In4Al2NSb3As2 [Pm, monoclinic] by PBEsol+D3(BJ) (remark: doubtful: it includes the strain energy of another functional's geometry) -> E_mix (ref. In4Al2NSb5 and In4Al2NAs5, both Pm) -4.793 meV atom⁻¹
In4Al2NSbAs4 [Pm, monoclinic] by HSEsol -> E_mix (ref. In4Al2NSb5 and In4Al2NAs5, both Pm) 21.62 meV atom⁻¹